Calculated properties

We ran vdW-DF-cx on orthorhombic intermetallic Hf2Ti2NiPd in Pmn21, no. 31 (remark: doubtful: it includes the strain energy of another functional's geometry) and found that its formation enthalpy is -0.35 eV per atom.

We ran HSE on Y4SnSbSe2 in P2/m and found that its formation enthalpy is -1.58 eV per atom.